Computed values

intermetallic Ba₃Ir₄In₄ (#121), neutral Ir vacancy (V(Ir)), 33 atoms per supercell, pure elements as reference by MS0 (remark: doubtful: it includes the strain energy of another functional's geometry) => energy of formation 0.8 eV
intermetallic Ca₂InBi₅ (#139), neutral Bi vacancy (V(Bi)) (next to 8 Bi and 4 Ca), 32 atoms per supercell, pure elements as reference by GGA-PBEsol => energy of formation 0.4 eV